First-principles data

stillwellite-type BO₅PPb / r2SCAN / D_calc 5.73 g/cm3 / decomposition energy (negative if stable) -7 meV atom⁻¹ / cohesive energy 5.61 eV/atom
NiRuP4 (P21) / r2SCAN / D_calc 5.45 g/cm3 / decomposition energy (negative if stable) 77 meV atom⁻¹ / cohesive energy 4.57 eV/atom
fergusonite NbO₄Y (No. 15) / r2SCAN+rVV10 / D_calc 5.58 g/cm3 / decomposition energy (negative if stable) -118 meV atom⁻¹ / cohesive energy 7.27 eV/atom [observed: density 5.57 g/cm³ (β-fergusonite, calculated from cell)]
Bi₂Li₃Pt₂ (No. 122) / r2SCAN+rVV10 / D_calc 10.71 g/cm3 / decomposition energy (negative if stable) -20 meV atom⁻¹ / cohesive energy 3.70 eV/atom / electronic density of states at the Fermi level N(EF) 0.41 per eV per atom